* aluminium monotelluride (AlTe) (space group No. 225): HSEsol cell volume per atom 24 Å³/atom
* Se3S5 (space group No. 1): PBEsol+D3 (remark: doubtful: it includes the strain energy of another functional's geometry) ΔH_mix from the C2221 end members Se and S 23.50 meV atom⁻¹
* HfNbTi2C4 (space group No. 8): SevenNet-0 (machine-learned potential) lowest optical phonon frequency at Γ (imaginary shown as negative) 127.3 cm-1
* Y2CSe (space group R-3m): DFT (r2SCAN) incompressibility 103 GPa
* ordered Ba0.5Sr0.5Zn (space group No. 160), neutral Zn vacancy defect (site 1 of 2), 28-atom cell, chemical potentials of the pure elements: DFT (PBEsol) E_f 0.9 eV
* Zr2AuAl2 (space group P4/mbm), Pt substituting for Au, 1 in 8: DFT (PBEsol) substitution energy -0.9 eV
* Na2CdSiSe4 (space group No. 121): PET-MAD-S 1.6 (machine-learned potential) formation energy -0.9 eV per atom
* Nb5Pt3O (space group No. 193), neutral Pt-on-Nb antisite defect (8-fold site), 36-atom cell, chemical potentials of the pure elements: OFR2 (remark: doubtful: it includes the strain energy of another functional's geometry) E_f 0.5 eV
* CaPd2Sn, (001) film, about 11 Å thick (on the ordered crystal's own axes), with Mg for the outermost Ca: N12 work function 3.7 eV
* InSe3 (space group No. 1), 2D sheet, 1 layer thick: PET-OMat-S+D3(BJ) (machine-learned potential) formation energy -0.2 eV per atom
* Y2ScGaN4 (space group No. 12), neutral native Y interstitial, 32-atom cell, chemical potentials of the pure elements: PET-OMat-S (machine-learned potential) E_f 3.6 eV
* La2Pd3AgP4 (space group No. 21), Au replacing Pd (4-fold site), substituted fraction x = 1/9: r²SCAN+SOC (remark: doubtful: it includes the strain energy of another functional's geometry) substitution energy 0.8 eV
* AgSn5 (space group No. 69), In replacing Ag, substituted fraction x = 1/4: DFT (r2SCAN) (remark: doubtful: this method may have relaxed the cell to another structure than the given one) substitution energy -0.1 eV
* Ni5Al (space group P-62m), Sn substituting for Al, 1 in 6: DFT (r2SCAN) lattice parameter along the a axis 4.340 angstrom, length of lattice vector c 4.058 angstrom, avg. dopant–NN distance (12 neighbors) 2.566 angstrom, relative change in volume per atom 1.724 %
* Co5Pd (space group P4/mmm), (110) surface, 7.2 Å film: DFT (PBEsol) surface energy 2.5 J m⁻²
* Zn2Ti3O8 (space group No. 12), Cd replacing Zn, substituted fraction x = 1/4: evGW0@PBEsol computed widest DOS gap near the Fermi level EF 4.920 eV, computed occupied-unoccupied gap 4.920 eV
* Nb6NiAu (space group Pm-3), Co substituting for Ni, 1 in 4: DFT (r2SCAN) substitution energy 0.2 eV
* Pb2AuI7 (space group No. 2): hybrid DFT (HSE06) (remark: doubtful) computed widest DOS gap near the Fermi level EF 1.570 eV
* Mg2CdZnTe4 (space group No. 160), (11-20) surface, 9.0-Å-thick slab: hybrid DFT (HSE06) surface energy 0.3 J m⁻²
* LaRh6Ge4 (space group No. 187): PBEsol+DMFT largest paramagnetic-state d-shell local moment at long times 0.057 μB, max. d-shell μ_inst 1.197 μB
* La3Cu8Zn (space group No. 156), neutral La vacancy defect (next to 12 Cu, 1 La and 3 Zn), 36-atom supercell: DFT (r2SCAN) mean outward NN displacement Δr around the defect -0.254 angstrom, displacement d_max of the most displaced host atom 0.922 angstrom
* HfNi3Ge2 (space group No. 194): SevenNet-0 (machine-learned potential) (remark: without LO-TO splitting) highest optical phonon frequency at Γ 222 cm-1
* Nb3WC4 (space group No. 166), (11-20) surface, 7.8-Å-thick slab: hybrid DFT (HSE06) computed band gap 0.0 eV
* HfNb3CN2 (space group No. 44), (010) surface, 11.1-Å-thick slab: r²SCAN+rVV10 average DOS within approximately ±0.2 eV of the Fermi level 0.433 states/eV per atom
* Ba2VO4 (space group I4/mmm), (001) surface, 6.6 Å film: hybrid DFT (HSE06) computed band gap 1.9 eV
* BaSrPt (space group No. 156), (11-20) surface, 4.4-Å-thick slab: hybrid DFT (HSE06) (remark: doubtful: the gap is so narrow that the bands may be crossed or inverted) computed minimum vertical band gap 0.330 eV
* Ta2W5 (space group R-3m), (0001) surface, 6.4 Å film: DFT (LDA) average DOS within approximately ±0.2 eV of the Fermi level 1.055 states/eV per atom
* Cr3As (space group No. 223), neutral interstitial H, 32-atom cell, chemical potentials of the pure elements: DFT (PBEsol) E_f 0.8 eV
* AgCu4Sn (space group No. 216), Pb replacing Sn, substituted fraction x = 1/4: DFT (r2SCAN) lattice parameter along the a axis 7.006 angstrom, avg. dopant–NN distance (16 neighbors) 2.966 angstrom, relative change in volume per atom 1.259 %
* La2Sc (space group No. 155), (10-10) surface, 3.6-Å-thick slab: hybrid DFT (HSE06) computed band gap 0.0 eV
* RbPS3 (space group No. 71), (110) surface, 10.7-Å-thick slab: hybrid DFT (HSE06) mean NN distance 2.304 angstrom, separation of the film's two opposite outermost atomic planes 8.098 angstrom, shortest interatomic distance 1.968 angstrom
* VPd (space group P4/nmm): MEAM (force field) (remark: doubtful: it relaxed to a cell whose proportions differ from the given one's by over 8%) incompressibility 192 GPa